Computed values

Calculations on SiH3Cl adsorbed on Si-terminated IrSi(011) (b < a < c) precovered with 7.6 Si nm⁻² (1.57 nm² surface supercell) with rev-vdW-DF2 yield a Si–H bond length in the adsorbate of 1.49 Å and a Si–Cl bond length in the adsorbate of 2.08 Å.